Calculated properties

crystal	case	functional	remark	result
polar orthorhombic (Pca21) HfO2 with In on 6.25% of the cation sites and compensating vacancies on 1.56% of the O sites	(111) film at 0% biaxial strain, one quasi-random Hf30In2O63 cell, uniform polarization reversal with oxygen crossing the cation planes, through Pbcm	r2SCAN+rVV10	not checked against measurements	transition-state energy for polarization switching, relative to the initial polar state 183.5 meV per formula unit; energy of the switched state relative to the initial state, with the dopant sites unchanged 11.9 meV per formula unit; half of the polarisation reversal 2P_s along the c-axis 68.2 μC cm⁻²; out-of-plane component of the spontaneous polarization (P_s) 39.8 μC cm⁻²
polar orthorhombic (Pca21) HfO2 with Y on 12.5% of the cation sites and compensating vacancies on 3.12% of the O sites	(111) film, 0% biaxial strain, one Hf28Y4O62 SQS, lowest-barrier unconstrained switching path found, 32 f.u.	DFT (PBEsol)	not checked against measurements	transition-state energy for polarization switching, relative to the initial polar state 33.8 meV per formula unit
polar orthorhombic (Pca21) ZrO2 with Tb on 6.25% of the cation sites and compensating vacancies on 1.56% of the O sites	stress-free cell, one SQS of composition Zr30Tb2O63, uniform +P to -P reversal, polar ↔ spacer layers	r2SCAN meta-GGA	not checked against measurements	transition-state energy for polarization switching, relative to the initial polar state 20.8 meV per formula unit; energy of the switched state relative to the initial state, with the dopant sites unchanged 5.3 meV per formula unit; half of the polarisation reversal 2P_s along the c-axis 46.1 μC cm⁻²
polar orthorhombic (Pca21) ZrO2 with La on 9.38% of the cation sites and V on 9.38% of the cation sites	fully relaxed, one Zr26La3V3O64 SQS, uniform shift-across (SA) switching path through Pbcm, O passing through the cation planes	r2SCAN meta-GGA	not checked against measurements; the polar phase is strongly distorted	transition-state energy for polarization switching, relative to the initial polar state 115.0 meV per formula unit; energy of the switched state relative to the initial state, with the dopant sites unchanged 18.2 meV per formula unit; half of the polarisation reversal 2P_s along the c-axis 86.6 μC cm⁻²
polar orthorhombic (Pca21) ZrO2	(011) film at -2% biaxial strain, uniform polarization reversal with oxygen crossing the cation planes, through Pbcm	HSE06 on r2SCAN+rVV10 geometries	not checked against measurements	transition-state energy for polarization switching, relative to the initial polar state 156.6 meV per formula unit
polar orthorhombic (Pca21) Hf0.5Zr0.5O2 with Gd on 12.5% of the cation sites and compensating vacancies on 3.12% of the O sites	film orientation (111), biaxial strain 0%, one Hf14Zr14Gd4O62 SQS, switching path: uniform, via Pbcm, oxygen through the cation planes	r2SCAN meta-GGA	not checked against measurements	transition-state energy for polarization switching, relative to the initial polar state 175.4 meV per formula unit; energy of the switched state relative to the initial state, with the dopant sites unchanged 26.4 meV per formula unit; half of the polarisation reversal 2P_s along the c-axis 70.2 μC cm⁻²
polar orthorhombic (Pca21) ZrO2 with Lu on 6.25% of the cation sites and compensating vacancies on 1.56% of the O sites	film orientation (001), biaxial strain 0%, one Zr30Lu2O63 SQS, switching path: uniform, via Pbcm, oxygen through the cation planes	HSE06 on r2SCAN+rVV10 geometries	not checked against measurements	transition-state energy for polarization switching, relative to the initial polar state 171.2 meV per formula unit
polar orthorhombic (Pca21) ZrO2 with Be on 3.12% of the cation sites and compensating vacancies on 1.56% of the O sites	(001) film, -2% biaxial strain, one Zr31BeO63 SQS, lowest-barrier unconstrained switching path found, 32 f.u.	r2SCAN meta-GGA	not checked against measurements	transition-state energy for polarization switching, relative to the initial polar state 18.6 meV per formula unit
wurtzite Al0.75Sc0.25N with charge-compensating vacancies on 2.08% of cation sites and 2.08% of N sites	zero stress, single Al35Sc12N47 SQS, lowest-energy unconstrained switching path found, 48 f.u. reversed	HSE06 on r2SCAN+rVV10 geometries	not checked against measurements	transition-state energy for polarization switching, relative to the initial polar state 52.5 meV per formula unit
polar orthorhombic (Pca21) Hf0.75Zr0.25O2 with Gd on 12.5% of the cation sites and compensating vacancies on 3.12% of the O sites	stress-free cell, one SQS of composition Hf21Zr7Gd4O62, uniform +P to -P reversal, polar ↔ spacer layers	HSE06 on r2SCAN+rVV10 geometries	not checked against measurements	transition-state energy for polarization switching, relative to the initial polar state 44.9 meV per formula unit
wurtzite ZnO with Be on 8.33% of the cation sites	(0001) film at +1% biaxial strain, one quasi-random Zn44Be4O48 cell, uniform polarization reversal through the layered hexagonal structure	DFT (PBEsol)	not checked against measurements	transition-state energy for polarization switching, relative to the initial polar state 201.5 meV per formula unit; energy of the switched state relative to the initial state, with the dopant sites unchanged 0.0 meV per formula unit; half of the polarisation reversal 2P_s along the c-axis 84.0 μC cm⁻²
wurtzite AlN with Y on 16.7% of the cation sites, with the dopants confined to every second basal plane	stress-free, Al40Y8N48 cell, uniform polarization reversal through the layered hexagonal structure	HSE06 on r2SCAN+rVV10 geometries	not checked against measurements	transition-state energy for polarization switching, relative to the initial polar state 253.1 meV per formula unit